DFT results

Task: estimate the transition-state theory on rev-vdW-DF2//r2SCAN+rVV10 (no better than guessing on published processes) result for the initial uptake of (cyclopentadienyl)tris(dimethylamido)hafnium after the inhibitor butanal (100 Pa; a full layer wherever it stays) on bare W(110) versus amorphous SiO2 with 4.1 OH per nm² (precursor at 10 Pa) (remark: this method missed its lab check on sticking probabilities; first steps on ideal surfaces, not a film's selectivity; one patch of a glass that a learned potential made; the slab has a lower form; this approach missed its lab check on selectivity; uptake on W(110) may be too low).
Answer: log10 of the uptake rate on W(110) over that on SiO2 (150 °C) -28.3, log10 of the uptake rate on W(110) over that on SiO2 (250 °C) -25.0 and log10 of the uptake rate on W(110) over that on SiO2 (350 °C) -22.7